Calculated properties

HSE06 hybrid DFT run on 9R-RhBaO3 finished: sizes of the largest moments within atomic spheres (Rh) = 0.66 μB, sizes of the largest moments within atomic spheres (O) = 0.19 μB
r2SCAN meta-GGA run on La4IrSn8 (Pmm2), 193Ir Mössbauer spectrum finished: quadrupole splitting (Ir) = 0.41 mm/s, field gradient Vzz (Ir) = 2.44 ×10²¹ V/m², field gradient's asymmetry (Ir) = 0.80
r2SCAN meta-GGA run on Ta2CaO6 (P42/mnm), at 300 K finished: median free path (heat carriers) = 7.1 nm, median lifetime (heat carriers) = 2.1 ps
r2SCAN meta-GGA run on CuSiO3 (Pmma), Cu 2p core level, reference: copper, in space group 225 (remark: Divalent Cu's line probably comes out about 2 eV too low, so even the shift's sign may be wrong) finished: binding energy from the valence band top = 930.92 eV, binding energy shift = -1.78 eV, screening part of the shift = -1.08 eV
r2SCAN meta-GGA run on ZnCu2SiTe3S (Cm) finished: rms displacement at 298 K (Si, a) = 0.094 Å, rms displacement at 298 K (Si, b) = 0.092 Å, rms displacement at 298 K (Si, c) = 0.091 Å, rms displacement at 298 K (Te, a) = 0.098 Å, rms displacement at 298 K (Te, b) = 0.095 Å, rms displacement at 298 K (Te, c) = 0.097 Å
r2SCAN + SOC run on ordered Ba0.5Sr1.5Ge (Pmc21), holes in the valence band (remark: The undoped crystal's own electrons and holes change the coefficient by 10 μV/K or more up to 10¹⁸ per cm³ at 600 K and up to 10¹⁹ at 900 K, and the second set's often at heavier doping and lower temperature too. Those values, of which some even have their sign reversed, hang on the gap, and on giving electrons and holes the same relaxation time. r2SCAN usually makes a gap too narrow. HSE06 gives these bands a gap of 0.54 eV) finished: Seebeck coefficient at 300 K (doping 1e+21 per cm³) = 47 μV/K
r2SCAN with HSE06 band edges run on Ba3SiO5 (I4/mcm), C replacing O, site 16l at 0.13 0.63 0.34 finished: transition level above valence band (+1/0) = 1.48 eV
r2SCAN+U run on NaMoO2 (P2/c) finished: nearest neighbours (Mo–O) = 2.16 Å, nearest neighbours (Na–O) = 2.37 Å
r2SCAN with HSE06 band edges run on La3Ba4F17 (P1), Mg replacing La, site 1a at 0.34 0.21 0.91 finished: transition level above valence band (+1/0) = 0.43 eV
r2SCAN with HSE06 band edges run on palmierite (K2PbS2O8), vanadium replacing Pb (remark: further charges may be stable) finished: classical barrier to nonradiative capture (electron capture at charge +1) = 0.50 eV
r2SCAN meta-GGA run on Yb3Ge5/AlN(000-1) finished: interface energy = 1.68 J/m²
r2SCAN meta-GGA run on Pd3Sr5 (I4/mcm) finished: electrons outside the atoms per formula unit = 0.06
r2SCAN meta-GGA run on Ca2CoRuO6 (P-1), 99Ru Mössbauer spectrum finished: isomer shift against Ru metal (Ru) = 0.07 mm/s, quadrupole coupling (Ru) = 0.40 mm/s, field gradient Vzz (Ru) = 5.13 ×10²¹ V/m², field gradient's asymmetry (Ru) = 0.43
r2SCAN+rVV10 run on TlAuBr2 (C2/m), 197Au Mössbauer spectrum finished: quadrupole splitting (Au) = -3.75 mm/s, field gradient Vzz (Au) = -34.5 ×10²¹ V/m², field gradient's asymmetry (Au) = 0.38
r2SCAN + SOC run on Zn2Pt9Ni (P4/mmm) finished: magnetic anisotropy constant = -1.13 MJ/m³, magnetic anisotropy energy = -1.2 meV per magnetic atom
HSE06 hybrid DFT run on Sc2GeSe4 (Fd-3m), Ga replacing Ge (remark: further charges may be stable) finished: transition level above valence band (+1/-1) = 0.80 eV, transition level below conduction band (+1/-1) = 0.45 eV
r2SCAN meta-GGA run on IrRuFe14 (Cmmm) finished: field gradient Vzz (Ir) = -2.29 ×10²¹ V/m², field gradient's asymmetry (Ir) = 0.77
r2SCAN meta-GGA run on NiMnSrP2 (I-4m2) finished: spin wave stiffness = 274 meV Å², exchange stiffness = 3.7 pJ/m
r2SCAN+U with HSE06's shift run on a-(SiO2)0.844(La2O3)0.156 (remark: a learned potential made the glass) finished: calculated Tauc gap = 6.654 eV, refractive index at 633 nm = 1.663
HSE06 hybrid DFT run on Sr2NiRuO6 (Fm-3m) finished: sizes of the largest moments within atomic spheres (Ni) = 1.76 μB, sizes of the largest moments within atomic spheres (Ru) = 1.23 μB, sizes of the largest moments within atomic spheres (O) = 0.12 μB
r2SCAN meta-GGA run on IrRhCa4 (C2/c), Ir-193 Mossbauer data finished: quadrupole splitting (Ir) = -1.01 mm/s, field gradient Vzz (Ir) = -6.17 ×10²¹ V/m², field gradient's asymmetry (Ir) = 0.62
r2SCAN meta-GGA run on ZnAuCu4 (P21/m), Au-197 Mossbauer data finished: quadrupole splitting (Au) = -0.58 mm/s, field gradient Vzz (Au) = -5.29 ×10²¹ V/m², field gradient's asymmetry (Au) = 0.43
HSE06 + SOC run on ordered MoSe0.5S1.5 (P3m1), holes in the valence band finished: highest power factor over relaxation time (300 K) = 3.5 ×10¹⁰ W/(m K² s), highest power factor over relaxation time (600 K) = 10 ×10¹⁰ W/(m K² s), highest power factor over relaxation time (900 K) = 22 ×10¹⁰ W/(m K² s)
r2SCAN meta-GGA run on antiperovskite TlSm3C finished: energy above hull = 0.0 meV/atom, formation energy with spin-orbit coupling = -0.507 eV/atom
DFT (PBEsol) run on SbAs (R3m) finished: formation energy = -0.01 eV per atom
r2SCAN meta-GGA run on Ce3Si2 (P4/mbm) finished: energy above hull = 17 meV/atom
r2SCAN meta-GGA run on Al2AuTi5 (I4/mmm), Au-197 Mossbauer data finished: quadrupole splitting (Au) = 0.44 mm/s, field gradient Vzz (Au) = 4.10 ×10²¹ V/m², field gradient's asymmetry (Au) = 0.00
r2SCAN+rVV10 with HSE06 band edges run on film of RbLaS2(0001) on SiO2(101) (I-42d) finished: valence offset (film less substrate) = 6.54 eV, conduction offset (film less substrate) = 2.14 eV
r2SCAN meta-GGA run on a-(GeO2)0.817(Bi2O3)0.142(Al2O3)0.041 (remark: a learned potential made the glass) finished: static dielectric constant = 10.614
r2SCAN + SOC run on hexagonal ZnIn2S4 (P-3m1), electrons (remark: The undoped crystal's own electrons and holes change the coefficient by 10 μV/K or more up to 10¹⁸ per cm³ at 600 K and up to 10¹⁹ at 900 K, and the second set's often at heavier doping and lower temperature too. Those values hang on the gap, and on giving electrons and holes the same relaxation time. r2SCAN usually makes a gap too narrow. HSE06 gives these bands a gap of 1.00 eV) finished: highest power factor over relaxation time (300 K) = 1.8 ×10¹⁰ W/(m K² s), highest power factor over relaxation time (600 K) = 4.0 ×10¹⁰ W/(m K² s), highest power factor over relaxation time (900 K) = 5.8 ×10¹⁰ W/(m K² s)
r2SCAN meta-GGA run on AgTiSc (P4/nmm) finished: Neel temperature = 110 K, mean field temperature = 230 K, Curie Weiss temperature = 98 K, magnon bandwidth = 203 meV, fastest magnon speed = 73 km/s
r2SCAN + SOC run on Ga2Mn3VC2 (P3m1) finished: orbital moments (spins along c, V) = 0.013 μB, orbital moments (spins along a, V) = 0.010 μB